compound & space group & theory & heat of formation [eV atom⁻¹] \\
\hline
tetragonal AlCuMg & I4mm & rev-vdW-DF2 & -0.10 \\
trigonal Ga$_{2}$Mn$_{2}$Ge & P-3m1 & AM05 & -0.14 \\